First-principles data

(11-20) CdHg2ZnS4 surface (P3m1), film thickness 6.1 Å | DFT-r2SCAN | IP 6.12 eV
(100) LuAgTe2 surface (P-421m), film thickness 6.9 Å | DFT-HSE06 | IP 6.02 eV
(0001) NaMnCl3 surface (R-3), film thickness 12.3 Å | DFT (LDA) | IP 6.57 eV
(100) MgZnO2 surface (P4/nmm), film thickness 9.0 Å | HISS | IP 6.03 eV